compound; system; theory; remark; result
clean 2×1-reconstructed Si(001) surface; band of the wag of GeH2 bonded to two Ge (one mode per cell) at the reacting site after the step Ge2H6(g) → Ge2H5* + H* (at the two atoms of one dimer (bare Ge and bare Ge)), computational cell 2.4 nm² in area; rev-vdW-DF2; "not checked against measurements; the product may have lower forms"; surface-normal component of the infrared intensity per cell 5.1 km/mol
bare Mo(110) surface; "band of the Pt-C stretch of CH3 bonded to two Mo and Pt (mixed with the Pt-C stretch of CH3 bonded to Pt; one mode per cell) at the reacting site after the step Pt(MeCp)Me3 → Pt(MeCp)Me2* + Me*, computational cell 1.1 nm² in area"; rev-vdW-DF2; "not checked against measurements; other bonds also changed, which the equation doesn't show; the product may have lower forms"; surface-normal component of the infrared intensity per cell 0.9 km/mol
(101)-oriented alpha-cristobalite SiO2 with 4.9 Q3 Si-OH surface sites per nm²; "band of the O-C stretch of CH2 bonded to C and O (the highest in wavenumber of 3 such; one mode per cell) at the reacting site after the step O-H* + Hf(OEt)4 → O-Hf(OEt)3* + EtOH, computational cell 1.6 nm² in area"; DFT (PBEsol); "not checked against measurements; the product may have lower forms"; surface-normal component of the infrared intensity per cell 75 km/mol
amorphous HfO2 surface with 6.7 OH groups per nm²; "band of the bend of OH bonded to two Hf (the 2nd highest in wavenumber of 4 such; one mode per cell) at the reacting site before the step O-H* + HfCl4 → O-HfCl3* + HCl, computational cell 1.2 nm² in area"; DFT (PBEsol); "not checked against measurements; one small patch, and a learned potential made the glass"; surface-normal component of the infrared intensity per cell 0.1 km/mol
bare β-Si3N4(0001); "band of the antisymmetric C-H stretch of CH3 bonded to N (the highest in wavenumber of 3 such; one mode per cell) at the reacting site after the step SiMe3(NMe2) → SiMe3* + NMe2*, 1.5 nm² cell"; DFT (PBEsol); "not checked against measurements; the product may have lower forms; rough, from few k-points"; per-cell infrared absorption intensity summed over x and y in the surface plane 11 km/mol
bare Ru(0001); "band of the skeletal bend at CH2 bonded to C and two Ru (mixed with the symmetric Ru-C stretch of CH2 bonded to C and two Ru; one mode per cell) at the reacting site after the step Et* → CH2=CH2* + H* (earlier: Et is adsorbed alone), 1.0 nm² cell"; r2SCAN+rVV10; "not checked against measurements; the product may have lower forms"; surface-normal component of the infrared intensity per cell 0.0 km/mol
hydroxyl-terminated α-Al2O3(0001) (15.3 μ-OH/nm²); band of the symmetric Mo-F stretch of F bonded to Mo (one mode per cell) at the reacting site after the step O-MoF5* + H2O → O-MoF4(OH)* + HF (earlier: MoF6 binds at O-H and loses F as HF), computational cell 1.4 nm² in area; DFT (PBEsol); "not checked against measurements; the product may have lower forms; less sure, as it couples to atoms that were held"; surface-normal component of the infrared intensity per cell 52 km/mol
amorphous InGaZnO4 surface with 6.9 OH groups per nm²; "band of the rock of SiH2 bonded to two O (mixed with the skeletal bend at SiH2 bonded to two O; one mode per cell) at the reacting site after the step O-H* + O-SiH2(NHtBu)* → (O)2SiH2* + tBuNH2 (earlier: SiH2(NHtBu)2 binds at O-H and loses NHtBu as tBuNH2), computational cell 1.2 nm² in area"; rev-vdW-DF2; "not checked against measurements; one small patch, and a learned potential made the glass; the product may have lower forms"; surface-normal component of the infrared intensity per cell 25 km/mol
fully passivated Ge(100)-2×1 with one OH on each dimer atom along one side of the row and one H on each along the other; "band of the rock of CH3 bonded to N (mixed with the N-C stretch of CH2 bonded to C and N; rock of CH3 bonded to C; the higher in wavenumber of 2 such; 3 modes per cell) at the reacting site after the step O-H* + Hf(NEtMe)4 → O-Hf(NEtMe)3* + HNEtMe, computational cell 1.3 nm² in area"; r2SCAN+rVV10; "not checked against measurements; the product may have lower forms"; surface-normal component of the infrared intensity per cell 8.3 km/mol